Computed values

According to r2SCAN, the (100) surface of monoclinic Mg₁₆Ti₇SiO₃₂ [C2] has a γ_surf of 2.0 J m⁻². According to r2SCAN, the (110) surface of alpha″-Fe₈N has a γ_surf of 2.2 J m⁻². At the r2SCAN level, the (310) surface of cubic Co₃AgN [Pm3̄m] shows a γ_surf of 1.9 J m⁻². At the r2SCAN level, the (11̄0) surface of triclinic LiBi₄Cu₃W₈O₃₂ [P1̄] shows a γ_surf of 0.6 J m⁻². According to r2SCAN+rVV10, the (110) surface of Cu2ZnGeTe4 [I-42m] has a γ_surf of 0.5 J m⁻². According to LDA, the (210) surface of AcTe [Fm-3m] has a γ_surf of 0.8 J m⁻². According to r2SCAN+rVV10, the (202̄1) surface of hexagonal Sc₂GaTe [P6₃/mmc] has a γ_surf of 0.7 J m⁻². According to r2SCAN, the (001) surface of orthorhombic GdHg₅ [Cmmm] has a γ_surf of 0.6 J m⁻². At the r2SCAN level, the (103) surface of tetragonal Li₂Sr₂Nb₃O₁₀ [I4/mmm] shows a γ_surf of 1.2 J m⁻². At the r2SCAN+U level, the (101̄1) surface of rhombohedral LuZnFeO₄ [R3m] (remark: may be polar) shows a γ_surf of 1.2 J m⁻². According to r2SCAN, the (100) surface of Ge2BSb [I-42d] has a γ_surf of 1.0 J m⁻². According to r2SCAN+rVV10, the (111) surface of orthorhombic Ba₂AsS₃I [Pnma] has a γ_surf of 0.4 J m⁻².